Simulation summary

We ran r2SCAN+U on LiAgPuBr$_{6}$ (P$\bar{3}$1c, no. 163) and found that its depth of the other spin channel's band edge below the valence band maximum is 0.07 eV and its E$_{CBM}$(opposite spin) − E$_{CBM}$ is 1.36 eV.
When FeC$_{4}$PH$_{12}$Br$_{4}$ (F$\bar{4}$3m, no. 216) is calculated with r2SCAN+rVV10, the energy offset ΔE to the next same-spin valence band is 0.00 eV.
We ran r2SCAN+rVV10 on C$_{14}$H$_{8}$Cl$_{2}$ (P$\bar{1}$, no. 2) and found that its heat of formation is -0.01 eV per atom.
We ran r2SCAN+U on cobalt gallate (P4$_{1}$22, no. 91) and found that its ab-plane effective electron mass is 0.29 mₑ and its effective mass of electrons along the crystallographic c axis is 0.30 mₑ.
When RbVS$_{3}$ (Cmc2$_{1}$, no. 36) is calculated with r2SCAN+rVV10 shifted to the HSE06 gap, the n (E ∥ a, λ = 589 nm) is 3.18, the b-axis refractive index at 589 nm is 3.52 and the refractive index n$_{c}$ at 589 nm is 5.02.
We ran r2SCAN+rVV10 on La$_{6}$CoTe$_{2}$ (P$\bar{6}$2m, no. 189) and found that its average net Bader charge per La atom is 0.77 e, its average net Bader charge per Co atom is -1.63 e and its average net Bader charge per Te atom is -1.51 e.
We ran r2SCAN+rVV10 on CuCd$_{3}$Br$_{8}$ (C2/m, no. 12) and found that its energy above the ground-state hull is 22 meV/atom, its atomisation energy per atom is 2.53 eV per atom and its theoretical density is 5.18 g/cm³.
When KLiCeBr6 (P-31c) is calculated with r2SCAN, the r2SCAN-calculated gap in the absence of spin-orbit effects is 1.51 eV.
When SrYPt$_{2}$ (P4/mmm, no. 123) is calculated with r2SCAN, the orbital-resolved DOS at E$_{F}$ for Sr 4d (eV⁻¹ per Sr atom) is 0.44, the orbital-resolved DOS at E$_{F}$ for Y 4d (eV⁻¹ per Y atom) is 0.60 and the orbital-resolved DOS at E$_{F}$ for Pt 5d (eV⁻¹ per Pt atom) is 0.13.
We ran r2SCAN+U on Li4Fe3Sb(PO4)4 (P1) and found that its electric field gradient (EFG) V$_{zz}$ at antimony nuclei is -53.2 ×10²¹ V/m², its EFG asymmetry parameter η at the Sb site is 0.54, its abs(C$_{Q}$) for Sb is 698 MHz and its highest nuclear quadrupole resonance frequency of antimony is 199 MHz.
When Ta3AsTe3 (P63/m) is calculated with r2SCAN, the nearest-neighbour bond length d(Ta–As) is 2.67 Å and the nearest-neighbour bond length d(Ta–Te) is 2.75 Å.
When ZrSiO4 (I41/amd) is calculated with r2SCAN shifted to the HSE06 gap, the photon energy at which the direct absorption coefficient reaches 1 μm⁻¹ is 6.77 eV, the computed E$_{onset}$ − E$_{g}$ is 0.32 eV, the photon energy at which the direct absorption coefficient reaches 10 μm⁻¹ is 6.87 eV, the α$_{dir}$(589 nm) is 0.00 per μm and the ideal solar cell efficiency for a 0.5 μm thick absorber with direct absorption only is 0.0 %.
We ran r2SCAN on ScZr$_{2}$NiCu$_{2}$Ga$_{3}$ (Amm2, no. 38) (remark: metallic, and in good metals electrons carry most of the heat) and found that its B/G is 2.77, its v$_{l}$ is 5.19 km s⁻¹, its shear sound velocity is 2.56 km s⁻¹, its average sound velocity is 2.88 km s⁻¹, its T$_{D}$ is 340 K and its glass limit of κ$_{lat}$ is 0.91 W/m-K.
When Gd$_{2}$GeI$_{2}$ (P$\bar{3}$m1, no. 164) is calculated with r2SCAN+rVV10, the heat of formation is -1.39 eV per atom.
We ran r2SCAN on Ni$_{6}$ZnIn (P4/mmm, no. 123) and found that its compression modulus is 182 GPa.
We ran r2SCAN on Hf$_{2}$NiPdCu$_{2}$Al$_{2}$ (P$\bar{4}$m2, no. 115) and found that its nearest-neighbour bond length d(Hf–Cu) is 2.64 Å, its nearest-neighbour bond length d(Hf–Ni) is 2.64 Å, its nearest-neighbour bond length d(Cu–Al) is 2.66 Å, its nearest-neighbour bond length d(Ni–Al) is 2.66 Å and its nearest-neighbour bond length d(Pd–Al) is 2.70 Å.
We ran r2SCAN on Ca$_{2}$Pt$_{4}$Ge$_{3}$Bi (P$\bar{4}$m2, no. 115) and found that its free-carrier plasma frequency is 5.02 eV, its Fermi velocity v$_{F}$ (rms) is 6.77 ×10⁵ m/s, its ρλ is 13.7 ×10⁻¹⁶ Ω m², its lowest plasma frequency ω$_{p}$ is 3.61 eV, its maximum plasma frequency is 5.59 eV and its best-axis ρλ is 10.6 ×10⁻¹⁶ Ω m².
We ran r2SCAN+rVV10 on KBaInBr$_{6}$ (P$\bar{3}$1c, no. 163) and found that its ⟨V$_{Bader}$⟩(K) is 22.4 Å^3, its ⟨V$_{Bader}$⟩(Ba) is 29.3 Å^3, its ⟨V$_{Bader}$⟩(In) is 15.1 Å^3 and its ⟨V$_{Bader}$⟩(Br) is 42.9 Å^3.
We ran r2SCAN on rubidium hydroxide (P2$_{1}$/m, no. 11) and found that its per-atom electron population of the occupied Rb(4p) states is 6.0, its DOS-weighted average of E − E$_{VBM}$ over occupied Rb 4p states is -9.33 eV, its per-atom electron population of the occupied O(2p) states is 5.2, its DOS-weighted average of E − E$_{VBM}$ over occupied O 2p states is -1.30 eV, its per-atom electron population of the occupied H(1s) states is 0.3 and its DOS-weighted average of E − E$_{VBM}$ over occupied H 1s states is -4.19 eV.
When the Mössbauer hyperfine parameters of 121Sb in Pd$_{7}$SnSb$_{2}$Te$_{2}$ (I4/mmm, no. 139) is calculated with r2SCAN, the chemical isomer shift of antimony with respect to InSb is -0.24 mm/s, the Mössbauer quadrupole coupling of antimony is 8.29 mm/s, the electric field gradient (EFG) V$_{zz}$ at antimony nuclei is -18.9 ×10²¹ V/m² and the EFG asymmetry parameter η at the Sb site is 0.00.
We ran r2SCAN on cubic double perovskite Sr$_{2}$CaWO$_{6}$ and found that its rigidity modulus is 54.4 GPa, its E-modulus is 143 GPa, its lateral contraction ratio ν is 0.31, its theoretical density is 5.83 g/cm³, its bulk modulus B is 129 GPa and its universal elastic anisotropy index is 1.9.
We ran r2SCAN on YPdAuSn (F$\bar{4}$3m, no. 216) and found that its rigidity modulus is 16.8 GPa, its E-modulus is 47.8 GPa, its lateral contraction ratio ν is 0.43, its theoretical density is 10.5 g/cm³, its bulk modulus B is 108 GPa and its universal elastic anisotropy index is 3.0.
We ran r2SCAN+U on Y$_{2}$CuPdO$_{6}$ (P2$_{1}$/c, no. 14) and found that its Curie temperature T$_{C}$ is 16 K, its mean-field estimate of the ordering temperature is 20 K, its Weiss temperature is 20 K, its magnon bandwidth W is 18 meV, its spin-wave stiffness is 78 meV Å² and its exchange constant A is 0.27 pJ/m.
We ran r2SCAN on Ir$_{2}$SnSi (Pmmn, no. 59) and found that its width of the photon-energy range with hyperbolic dispersion is 0.00 eV and its ⟨ε$_{2}$^inter⟩ (800–2500 nm) is 17.